ωB97M-V/SMD//B3LYP-D4 run on Si–N bond-breaking reaction between HF and SiF₃-NHSiH₃ (silicon nitride in the cluster approximation) under aqueous conditions, microsolvated by 3 extra waters, 1 mol/L etchant, associative route (remark: this method missed its lab check) finished: electronic energy of the reactant complex relative to the separated reactants = -21.6 kJ/mol, electronic energy of the first transition state relative to the separated reactants (Si-F forms and 2 H transfers) = -17.5 kJ/mol, electronic energy of the first intermediate relative to the separated reactants (adduct) = -64.7 kJ/mol, electronic energy of the second transition state relative to the separated reactants (2 H transfers) = -51.1 kJ/mol, electronic energy of the second intermediate relative to the separated reactants (adduct) = -81.2 kJ/mol, electronic energy of the third transition state relative to the separated reactants (Si-O forms) = -72.8 kJ/mol
ωB97M-V/SMD//B3LYP-D4 run on aqueous oxidation of the Si-H bond of Si(SiH3)3-H (a cluster model of silicon) by H2O2 with F⁻, stepwise oxidation by 1 molar preassociated etchant with 3 added explicit waters (remark: this method missed its lab check) finished: electronic energy of the reactant complex relative to the separated reactants = -31.5 kJ/mol, electronic energy of the first transition state relative to the separated reactants (Si-F forms) = 21.5 kJ/mol, electronic energy of the intermediate relative to the separated reactants (adduct) = 1.2 kJ/mol, electronic energy of the second transition state relative to the separated reactants (H-O forms, Si-H breaks, O-O breaks and H transfer) = 87.1 kJ/mol, electronic energy of the product complex relative to the separated reactants = -436.4 kJ/mol
ωB97M-V/SMD//B3LYP-D4 run on the aqueous cleavage of the Ge-O bond of GeCl(OH)2-OGeH3 (a cluster model of GeO2) by HF with H3O⁺, 3 further explicit waters, etchant at 1 mol/L, its parts already together, associative path (remark: this method missed its lab check) finished: electronic energy of the reactant complex relative to the separated reactants = -46.3 kJ/mol, electronic energy of the first transition state relative to the separated reactants (Ge-F forms and H transfer) = -36.7 kJ/mol, electronic energy of the first intermediate relative to the separated reactants (adduct) = -64.0 kJ/mol, electronic energy of the second transition state relative to the separated reactants (H transfer) = -54.0 kJ/mol, electronic energy of the second intermediate relative to the separated reactants (adduct) = -77.6 kJ/mol, electronic energy of the third transition state relative to the separated reactants (Ge-O breaks) = -50.2 kJ/mol
ωB97M-V/SMD//B3LYP-D4 run on combined attack of HF(aq) and H₃O⁺(aq) that cleaves the Si–N bond in silicon nitride modeled as the cluster Si(NH₂)₂(OH)-N(SiH₃)₂, reactants plus 3 explicit H2O, preformed etchant complex conc. 1 M, associative mechanism (remark: this method missed its lab check) finished: electronic energy of the reactant complex relative to the separated reactants = -93.0 kJ/mol, electronic energy of the first transition state relative to the separated reactants (Si-F forms and H transfer) = -81.7 kJ/mol, electronic energy of the first intermediate relative to the separated reactants (adduct) = -129.1 kJ/mol, electronic energy of the second transition state relative to the separated reactants (2 H transfers) = -121.1 kJ/mol, electronic energy of the second intermediate relative to the separated reactants (adduct) = -180.7 kJ/mol, electronic energy of the third transition state relative to the separated reactants (Si-O forms) = -160.6 kJ/mol
ωB97M-V/SMD//B3LYP-D4 run on Si–N bond-breaking reaction between H₂SO₄ and Si(NHSiH₃)₂F-NHSiH₃ (silicon nitride in the cluster approximation) under aqueous conditions, reactants plus 3 explicit H2O, preformed etchant complex conc. 1 M, associative mechanism (remark: this method missed its lab check) finished: electronic energy of the reactant complex relative to the separated reactants = -51.8 kJ/mol, electronic energy of the first transition state relative to the separated reactants (Si-O forms and 2 H transfers) = -48.7 kJ/mol, electronic energy of the intermediate relative to the separated reactants (adduct) = -80.2 kJ/mol, electronic energy of the second transition state relative to the separated reactants (Si-N breaks) = -48.2 kJ/mol, electronic energy of the product complex relative to the separated reactants = -130.5 kJ/mol
ωB97M-V/SMD//B3LYP-D4 run on Si–C bond cleavage in the SiC or SiCO cluster model Si(OH)₃-CH₂CH₂SiH₃ by OH⁻ in aqueous solution, microsolvated by 3 extra waters, 1 mol/L etchant, associative route (remark: this method missed its lab check) finished: electronic energy of the reactant complex relative to the separated reactants = -77.1 kJ/mol, electronic energy of the first transition state relative to the separated reactants (Si-O forms) = -22.8 kJ/mol, electronic energy of the intermediate relative to the separated reactants (adduct) = -49.1 kJ/mol, electronic energy of the second transition state relative to the separated reactants (Si-C breaks and H transfer) = 58.7 kJ/mol, electronic energy of the product complex relative to the separated reactants = -172.2 kJ/mol
ωB97M-V/SMD//B3LYP-D4 run on the aqueous cleavage of the Si-O bond of Si(OH)2F-OSiH3 (a cluster model of SiO2) by H2O2 (keeping its O-O bond), 3 further explicit waters, etchant at 1 mol/L, associative path (remark: this method missed its lab check) finished: electronic energy of the reactant complex relative to the separated reactants = -43.8 kJ/mol, electronic energy of the first transition state relative to the separated reactants (Si-O forms and H transfer) = -9.3 kJ/mol, electronic energy of the first intermediate relative to the separated reactants (adduct) = -14.4 kJ/mol, electronic energy of the second transition state relative to the separated reactants (H transfer) = 11.3 kJ/mol, electronic energy of the second intermediate relative to the separated reactants (adduct) = 3.7 kJ/mol, electronic energy of the third transition state relative to the separated reactants (Si-O breaks) = 11.8 kJ/mol
ωB97M-V/SMD//B3LYP-D4 run on cleavage of the Ge–O bond by H₃PO₄ in water for the GeCl(OH)₂-OGeH₃ cluster model of GeO₂, microsolvated by 3 extra waters, 1 mol/L etchant, associative route (remark: this method missed its lab check) finished: electronic energy of the reactant complex relative to the separated reactants = -53.9 kJ/mol, electronic energy of the first transition state relative to the separated reactants (Ge-O forms) = -44.7 kJ/mol, electronic energy of the first intermediate relative to the separated reactants (adduct) = -62.0 kJ/mol, electronic energy of the second transition state relative to the separated reactants (H transfer) = -45.4 kJ/mol, electronic energy of the second intermediate relative to the separated reactants (adduct) = -52.8 kJ/mol, electronic energy of the third transition state relative to the separated reactants (Ge-O breaks) = -38.3 kJ/mol